Simulation summary

We ran MS-B86bl on Bi3CuAg8 (space group P3m1) and found that its calculated bandgap energy is 0.0 eV. When CH6N4O4 (space group P2_1/c) (at a pressure of 8 GPa) is calculated with PBEsol+D3, the calculated bandgap energy is 1.1 eV. We ran HISS on CoMnGe (space group P6_3/mmc) (-1.5% uniaxial strain parallel to [11-20]) and found that its calculated bandgap energy is 0.0 eV. Experiment gives unstrained YCuO2 (phase not stated) an optical gap of 3.5 eV. We ran GW (G0W0 from PBE) on delafossite YCuO2 (space group R-3m) (+1.2% biaxial strain in the (10-10) plane) and found that its calculated bandgap energy is 3.8 eV. We ran r2SCAN meta-GGA on Cd2Cu2Mg3P4 (space group P-3m1) (fixed Mg3Cu2Zn2P4 cell) and found that its calculated bandgap energy is 0.0 eV. We ran DFT-LDA on Nb2V9 (space group C2/m) (at a pressure of 12 GPa) and found that its calculated bandgap energy is 0.0 eV. We ran v2-sregTM on Zn2Au2Ba3P4 (space group P-3m1) (at a pressure of 6 GPa) and found that its calculated bandgap energy is 0.0 eV. When PtP2 (space group Pa-3) (on the lattice of PtAs2) is calculated with HSEsol, the calculated bandgap energy is 0.8 eV. We ran DFT (PBEsol) on WGaLaO6 (space group P312) and found that its calculated bandgap energy is 2.7 eV. When RhPdSc2 (space group P4/mmm) is calculated with mTASK, the calculated bandgap energy is 0.0 eV. When ordered Ti2NiSi1.5Ge0.5 (space group Amm2) (fixed Ti4Pd2Si3Ge cell) is calculated with LAK, the calculated bandgap energy is 0.0 eV. We ran B3LYP on CuAsSeTe (space group R-3m) and found that its calculated bandgap energy is 1.0 eV.